{"formula": "Sr2Fe2OSe2F2", "sg": "I4/mmm", "case": "(100) surface plane, 8.0 Å slab", "xc": "HSEsol", "remark": "doubtful: the run may have ended in a false, metastable or unconverged electronic or spin state", "workfunction [eV]": 3.61}
{"formula": "As2Te3", "case": "substitutional Cl impurity at the Te site (3-fold site) in a sheet, 8.33% Cl doping", "xc": "PBEsol", "remark": "doubtful", "workfunction [eV]": 4.31}
{"formula": "Ca2Pd2Ge", "sg": "C2/c", "case": "(100) surface plane, 9.4 Å slab", "xc": "rMS-RPBEl", "workfunction [eV]": 2.77}
{"formula": "Au2Cu3In", "sg": "P-62m", "case": "(10-10) surface plane, 17.0 Å slab", "xc": "r2SCAN", "workfunction [eV]": 4.80}
{"formula": "Ti2TaNi", "sg": "P4/mmm", "case": "(110) surface plane, 4.2 Å slab", "xc": "r2SCAN", "workfunction [eV]": 4.24}
{"formula": "CaMgYZn", "sg": "P4mm", "case": "(110) surface plane, 12.6 Å slab", "xc": "HSE06", "workfunction [eV]": 3.15}
{"formula": "IrCu3", "sg": "P63/mmc", "case": "(10-10) surface plane, 13.4 Å slab", "xc": "HSE06", "workfunction [eV]": 5.07}
{"formula": "MnAsSe", "sg": "P21/c", "case": "(001) surface plane, 5.3 Å slab", "xc": "HSE06", "remark": "doubtful", "workfunction [eV]": 4.75}
{"formula": "ScNi2Zn", "sg": "P4/mmm", "case": "(110) surface, 6.6 Å film", "xc": "HSE06", "workfunction [eV]": 4.07}
{"formula": "RuFeP4", "sg": "P2/m", "case": "(110) surface plane, 7.3 Å slab", "xc": "r2SCAN+rVV10", "workfunction [eV]": 5.02}
{"formula": "Hf2In4Ga", "sg": "P4/mbm", "case": "(100) surface plane, 15.0 Å slab", "xc": "OFR2", "workfunction [eV]": 3.85}
{"formula": "SnSb3Te6", "sg": "Cm", "case": "sheet, 1 layer", "xc": "LDA", "workfunction [eV]": 5.02}
{"formula": "RuNbO4", "sg": "P-421m", "case": "(100) surface, 7.2 Å film", "xc": "PBEsol", "workfunction [eV]": 6.16}
{"formula": "In2AlSb3", "sg": "Cm", "case": "(010) surface plane, 8.6 Å slab", "xc": "r2SCAN", "workfunction [eV]": 4.37}
{"formula": "SrMg2Ag", "sg": "Cmcm", "case": "(001) surface plane, 8.4 Å slab", "xc": "mTASK", "workfunction [eV]": 2.92}
{"formula": "VRuAg2", "sg": "P4/nmm", "case": "(100) surface, 8.8 Å film", "xc": "SCAN+rVV10", "workfunction [eV]": 4.33}